Simulation summary

With HSE06, we obtain for HfNI (Pmmn) a calculated least direct gap of 2.60 eV.